Simulation summary

With HSE06, we obtain for tetragonal Zn₂SF₂ (P4₂/nmc) a calculated smallest direct gap of 3.65 eV.
Calculations on CaZn2AsN (Cmcm) with HSE06 yield a calculated smallest direct gap of 0.89 eV.
With HSE06, we obtain for EuWO4 (I41/a) a calculated smallest direct gap of 1.66 eV.
With HSE06, we obtain for Ba3SrZrW3O6N6 (Cc) a calculated smallest direct gap of 3.15 eV and a calculated E_g (with SOC) of 1.75 eV.
Calculations on monoclinic YIn₂B₃O₉ (C2/c) with HSE06 yield a calculated smallest direct gap of 5.14 eV, a calculated E_g (with SOC) of 5.07 eV, a D_calc of 5.32 g cm⁻³ and a formation energy ΔE_cp relative to the most competing phases of 78 meV/atom.
Calculations on Na2DyReO6 (P21/c) with PBE0 (remark: 4f levels left out) yield a calculated smallest direct gap of 3.98 eV.
With HSE06, we obtain for tetragonal Li₂In₅As₃Te₄ (I4̄m2) a calculated smallest direct gap of 1.23 eV and a calculated E_g (with SOC) of 1.01 eV.
Calculations on trigonal YbMg₂N₂ (P3̄m1) with HSE06 yield a calculated smallest direct gap of 1.04 eV and a calculated E_g (with SOC) of 0.49 eV.
With HSE06+D3, we obtain for monoclinic Ge₂As₄S₉F₂ (C2/m) a calculated smallest direct gap of 2.07 eV and a D_calc of 3.27 g cm⁻³.
With HSE06, we obtain for tetragonal CsMgBi (P4/nmm) a calculated smallest direct gap of 1.10 eV and a calculated E_g (with SOC) of 0.40 eV.
With HSE06, we obtain for PbY2WO7 (Cmcm) a calculated smallest direct gap of 1.83 eV.
With PBE0, we obtain for KNa5Ba3O6 (P21/m) a calculated smallest direct gap of 4.73 eV, a D_calc of 4.16 g cm⁻³ and a formation energy ΔE_cp relative to the most competing phases of 21 meV/atom.
Calculations on rhombohedral In₂SeS₂ (R3m) with HSE06 yield a calculated smallest direct gap of 1.25 eV and a calculated E_g (with SOC) of 1.10 eV.
Calculations on tetragonal Ba₂CuTeO₆ (I4/mmm) with HSE06 yield a calculated smallest direct gap of 3.21 eV, a D_calc of 6.87 g cm⁻³ and a formation energy ΔE_cp relative to the most competing phases of 9 meV/atom.
With HSE06+D3, we obtain for rhombohedral WBSe₃ (R3m) a calculated smallest direct gap of 2.24 eV, a calculated E_g (with SOC) of 1.37 eV, a D_calc of 8.19 g cm⁻³ and a formation energy ΔE_cp relative to the most competing phases of 10 meV/atom.
With r2SCANh, we obtain for monoclinic Ca₂RhNbO₆ (P2₁/c) a calculated smallest direct gap of 2.34 eV, a calculated E_g (with SOC) of 2.28 eV, a D_calc of 5.32 g cm⁻³ and a formation energy ΔE_cp relative to the most competing phases of -3 meV/atom.